{"compound": "film of LiCoO2 (0001) on SnO2 (101)", "method": "r²SCAN+rVV10", "work of separation [J/m²]": 1.35, "shortest distance across [Å]": 1.87, "interface dipole [eV]": -3.07}
{"compound": "film of SrS2 (001) on Cu2SiS3 (010)", "method": "r²SCAN+rVV10", "work of separation [J/m²]": 0.890, "shortest distance across [Å]": 2.13, "interface dipole [eV]": 0.907}
{"compound": "film of MoSi2 (001) on CaSO4 (010), coincidence cell 4", "method": "r²SCAN+rVV10", "remark": "this method failed a lab check: work of separation", "work of separation [J/m²]": 0.283}
{"compound": "film of Pd (100) on InGa3N4 (010) [wurtzite (11-20)]", "method": "r²SCAN+rVV10", "remark": "this method failed a lab check: work of separation", "work of separation [J/m²]": 2.51}
{"compound": "film of Mg (10-10) on polar orthorhombic ZrO2 (100)", "method": "r²SCAN+rVV10", "remark": "this method failed a lab check: work of separation", "work of separation [J/m²]": 1.17}
{"compound": "film of NbO (110) on CaMg2Bi2 (0001)", "method": "r²SCAN+rVV10", "remark": "this method failed a lab check: work of separation", "work of separation [J/m²]": 1.28}
{"compound": "film of Pd (100) on Ir2P (100)", "method": "r²SCAN+rVV10", "work of separation [J/m²]": 5.05, "shortest distance across [Å]": 2.74, "contact potential [eV]": 0.0404}
{"compound": "film of CaHBr (001) on Si (100)", "method": "r²SCAN+rVV10", "work of separation [J/m²]": 0.310, "shortest distance across [Å]": 3.63, "interface dipole [eV]": 0.0758}
{"compound": "P4/mmm NbIr(100) on I4/mmm Bi2O2Te(103), fit 2", "method": "r²SCAN+rVV10", "remark": "this method failed a lab check: work of separation", "work of separation [J/m²]": 2.61}
{"compound": "film of cubic GaN (110) on Si (110), coincidence cell 2", "method": "r²SCAN+rVV10", "work of separation [J/m²]": 2.48, "shortest distance across [Å]": 1.77, "interface dipole [eV]": -0.763}
{"compound": "film of TiS3 (001) on TiO2 (100) [P42/mnm]", "method": "r²SCAN+rVV10", "work of separation [J/m²]": 0.251, "shortest distance across [Å]": 3.05, "interface dipole [eV]": -0.233}
{"compound": "film of Nd2O2Se (01-11) on Si (110), coincidence cell 3", "method": "r²SCAN+rVV10", "work of separation [J/m²]": 1.49, "shortest distance across [Å]": 1.70, "interface dipole [eV]": -1.53}
{"compound": "Imm2 Cu2GeTe3(010) on P21/m HfSe3(001)", "method": "r²SCAN+rVV10", "remark": "this method failed a lab check: work of separation", "work of separation [J/m²]": 0.227}
{"compound": "Pmmn Cu3Sn(001) on Fm-3m VN(100)", "method": "r²SCAN+rVV10", "work of separation [J/m²]": 1.01, "shortest distance across [Å]": 2.08, "contact potential [eV]": 0.926}
{"compound": "film of Pt (111) on Sb2Te3 (0001)", "method": "r²SCAN+rVV10", "remark": "this method failed a lab check: work of separation", "work of separation [J/m²]": 1.63}
{"compound": "film of cubic PbTiO3 (100) on SnO (001)", "method": "r²SCAN+rVV10", "work of separation [J/m²]": 0.566, "shortest distance across [Å]": 3.06, "interface dipole [eV]": 0.896}
{"compound": "R-3 ZnTiO3(0001) on R-3m Sb2Te3(0001)", "method": "r²SCAN+rVV10", "work of separation [J/m²]": 0.471, "shortest distance across [Å]": 2.85, "interface dipole [eV]": 0.738}
{"compound": "film of MoSe2 (0001) on CaB2O4 (001)", "method": "r²SCAN+rVV10", "work of separation [J/m²]": 0.293, "shortest distance across [Å]": 3.05, "interface dipole [eV]": -0.0259}
{"compound": "film of GeS (100) on DyNiSb (110)", "method": "r²SCAN+rVV10", "work of separation [J/m²]": 1.13, "shortest distance across [Å]": 2.28, "interface dipole [eV]": 0.0754}
{"compound": "film of SnO2 (101) on PbO (100)", "method": "r²SCAN+rVV10", "work of separation [J/m²]": 0.453, "shortest distance across [Å]": 3.03, "interface dipole [eV]": 0.773}
{"compound": "Fm-3m Ni(100) on P42/nmc HfO2(100), fit 3", "method": "r²SCAN+rVV10", "remark": "this method failed a lab check: work of separation", "work of separation [J/m²]": 1.71}
{"compound": "film of CoF2 (110) on TcP3 (100)", "method": "r²SCAN+rVV10", "work of separation [J/m²]": 0.979, "shortest distance across [Å]": 2.23, "interface dipole [eV]": 1.00}
{"compound": "film of RbTmS2 (10-14) on CuBSe2 (110)", "method": "r²SCAN+rVV10", "work of separation [J/m²]": 0.448, "shortest distance across [Å]": 1.82, "interface dipole [eV]": -1.33}
{"compound": "film of TiN (100) on CdP2 (100)", "method": "r²SCAN+rVV10", "remark": "this method failed a lab check: work of separation", "work of separation [J/m²]": 0.700}